Simulation summary

With PBEsol ΔSCF on r2SCAN+rVV10 geometries, we obtain for a Cr atom (in C4CrO4; bonded to 4 C, and to 3 Rh of the surface) of reacted Cr(CO)6 (split into C4CrO4 (on Rh) and 2 × CO (on Rh)) on clean Rh(111) (areal coverage of 1.01 per square nanometer) (remark: not checked against measurements; other products may be lower; less sure for a transition metal in a compound) a core-level Cr 2p3/2 binding-energy shift (relative to Cr bonded to 6 C in gaseous Cr(CO)6, after adding the adsorbate-free surface's work function) of -2.52 eV.